First-principles data

crystal; symmetry; case; functional; remark; result
CdP₂; I4₁22, tetragonal; T/K = 600; r2SCAN; -; "cubic forces at classical thermal displacements percent of harmonic 22; four phonon percent of heat carrying phonons scattering 16; tunnelling percent of conductivity 5"
AsCa₂PZn; Cmc2₁, orthorhombic; -; r2SCAN; -; "strongest Raman line 176 cm-1; strongest Raman line percent of area 19; strongest Raman line efficiency 580 ×10⁻⁹ per cm per sr; total Raman efficiency 3100 ×10⁻⁹ per cm per sr; mean electronic permittivity 8.79"
Hg₂S₃Zn; Cmc2₁, orthorhombic; -; r2SCAN; -; "percent change of axes for 1 percent of volume (a) 0.35; percent change of axes for 1 percent of volume (b) 0.32; percent change of axes for 1 percent of volume (c) 0.33"
Zr2Ag; I4/mmm; -; r2SCAN; -; "highest phonon frequency 210 cm-1; mean phonon frequency 130 cm-1; Debye temperature of the mean phonon frequency 249 K; widest phonon gap 0 cm-1; zero point energy 24.2 meV/atom; isochoric specific heat at 298 K 0.248 J/(g K)"
LiPS₄Zn; I4̄, tetragonal; -; r2SCAN; -; "mean phonon frequency (Li) 322 cm-1; mean phonon frequency (Zn) 142 cm-1; mean phonon frequency (P) 411 cm-1; mean phonon frequency (S) 253 cm-1"
As₃Ge₂Mg₂P; C2, monoclinic; holes; r²SCAN + spin-orbit coupling; -; "Seebeck coefficient at 300 K (doping 1e+18 per cm³) 388 μV/K; Seebeck coefficient at 300 K (doping 1e+19 per cm³) 215 μV/K; Seebeck coefficient at 300 K (doping 1e+20 per cm³) 119 μV/K; Seebeck coefficient at 300 K (doping 1e+21 per cm³) 50 μV/K"
rock salt PbSe; -; -; r²SCAN+rVV10; -; isochoric specific heat at 298 K 0.172 J/(g K)
CdIn4As4S; R3m; electrons; r²SCAN + spin-orbit coupling; The undoped crystal's own electrons and holes change the coefficient by 10 μV/K or more up to 10¹⁸ per cm³ at 600 K and up to 10¹⁸ at 900 K, and the second set's often at heavier doping and lower temperature too. Those values hang on the gap, and on giving electrons and holes the same relaxation time. r2SCAN usually makes a gap too narrow. HSE06 gives these bands a gap of 0.39 eV; "Seebeck coefficient at 600 K (doping 1e+18 per cm³) -124 μV/K; Seebeck coefficient at 600 K (doping 1e+19 per cm³) -74 μV/K"
Ga₄Sb₂SeSn; I4̄2m, tetragonal; -; r²SCAN and r²SCAN+rVV10; -; "electronic permittivity 15.4; ionic permittivity 2.62; refractive index 3.93; birefringence 0.112; reflectance below the gap 0.353; electronic polarisability 43.4 Å³ per formula unit"
Al₂O₉Y₄; P2₁/c, monoclinic; -; r2SCAN; -; "vibrational free energy (50 K) 70 meV/atom; vibrational free energy (100 K) 69 meV/atom; vibrational free energy (200 K) 61 meV/atom; vibrational free energy (298 K) 45 meV/atom; vibrational free energy (600 K) -37 meV/atom; vibrational free energy (1000 K) -202 meV/atom"
BiCaFO₂; P2₁/m, monoclinic; -; r2SCAN; -; "electronic permittivity 3.80; ionic permittivity 7.43; refractive index 1.95; birefringence 0.193; reflectance below the gap 0.104; electronic polarisability 9.71 Å³ per formula unit"
CsCu₃O₂; P3̄m1, trigonal; -; r²SCAN + spin-orbit coupling; -; undoped conductivity over relaxation time (900 K) 0.00030 ×10¹⁸ per Ω m s
AlFO₄S; C2/c, monoclinic; -; r2SCAN; -; "highest phonon frequency 1305 cm-1; highest longitudinal phonon frequency at gamma 1305 cm-1; mean phonon frequency 534 cm-1; Debye temperature of the mean phonon frequency 1025 K; widest phonon gap 356 cm-1; zero point energy 99.4 meV/atom"
AlBa₃ClS₄; Pnma, orthorhombic; T/K = 300; r²SCAN+rVV10; -; "lattice thermal conductivity within one 100 nm grain (a) 0.65 W/(m K); lattice thermal conductivity within one 100 nm grain (b) 0.78 W/(m K); lattice thermal conductivity within one 100 nm grain (c) 0.66 W/(m K)"
AlCuFeO₄; P4₁22, tetragonal; -; r²SCAN+U; without LO-TO splitting; highest zone-center phonon frequency 694 cm⁻¹
ordered Mg₀.₂₅Zn₀.₇₅Te; I4̄2m, tetragonal; T/K = 300; r²SCAN+rVV10; -; "frequency below which heat is carried in 100 nm grains (50%) 43 cm-1; frequency below which heat is carried in 100 nm grains (90%) 90 cm-1"